[HSE12s] Y6N5F (C2/m), (010) face, 5.2 Å film (remark: doubtful: it includes the strain energy of another functional's geometry): surface energy = 3.05 J/m2
[PET-OMat-S (machine-learned potential)] SrMg5In2 intermetallic (Immm), (010) face, 8.7 Å film: surface energy = 0.52 J/m2